DFT results

When the (11-20) surface of In2TeSe (R-3m, no. 166) (d_slab = 8.5 Å) is calculated with r²SCAN, the computed band gap is 0.00 eV.
We ran HSE on HfMnIr2 (Fm-3m, no. 225) and found that its computed band gap is 0.00 eV.